Calculated properties

Pb on AlGaAs2(110); r2SCAN; interface energy 0.622 J/m²